Within PBEsol, tetragonal Ca1 Pt2 Sc1 Ti1 [I4̄m2] is found to have a bulk modulus of 108 GPa.